{"formula": "Ag5F3I2", "sg": "Immm, No. 71", "case": "under 4.5 GPa", "xc": "PBE+D3(BJ)", "cell length a [angstrom]": 3.932, "b-axis lattice constant [angstrom]": 5.266, "c lattice constant [angstrom]": 17.38, "ρ [g/cm³]": 7.843, "avg. NN distance r_NN [angstrom]": 2.475, "shortest bond length from F to its first coordination sphere [angstrom]": 2.333}